Computed values

HCOOH adsorbed on Ru(10-15) precovered with 2.4 Me-amd per nm² (1.69 nm² cell, Me-amd: N,N'-dimethylacetamidinate) was studied in rev-vdW-DF2, where its smallest bond length between O of the adsorbate and Ru of the surface equals 2.17 Å, its d_max(O-C) within the adsorbate equals 1.31 Å, its C–H bond distance in the adsorbate equals 1.10 Å and its O–H bond distance in the adsorbate equals 1.03 Å.